Calculated properties

amorphous SiO2 surface with 4.1 fluorine atoms per square nanometer, etch step (*O)2SiF2 + NF3(g) → (*O)SiF3 + *ONF2 (NF3 breaking the Si-O back bond), reacting Si: initial d(Si-F) = 1.56, 1.58 Å, d(Si-O) = 1.60, 1.61 Å, 1.61 Å bond broken, 1.45 nm² supercell
functional: HSE06-D3(BJ)//r²SCAN+rVV10 with a CCSD(T) cluster correction
remark: not checked against measurements; one patch of a glass that a learned potential made; one site of one small amorphous model; the surface is metastable, as it has a lower form
adsorption energy before reaction (negative if bound): -0.20 eV
reaction energy (from the separated reactants to the product): -0.29 eV

Si(110), with one H on each top Si atom, etch step (*Si)(*SiH)SiI2 + HI(g) → (*Si)SiI3 + *SiH2 (HI breaking the Si-Si chain bond; once the site has reacted with 1 HI), 1.25 nm² cell
functional: RPBE//r²SCAN+rVV10
remark: not checked against measurements
adsorption energy before reaction (negative if bound): 0.05 eV

Cl-terminated Si0.5Ge0.5(100)-(2×1) surface with one Cl per dimer atom, etch step (*Ge)(*GeCl)(*Si)SiCl + H(g) → Si-H-Ge, with the radical bridging the two atoms whose bond has parted (H• breaking the Si-Ge back bond, from the Si side), 1.22 nm² supercell
functional: HSE06-D3(BJ)//r²SCAN+rVV10
remark: not checked against measurements; one random arrangement of the alloy
adsorption energy before reaction (negative if bound): -0.02 eV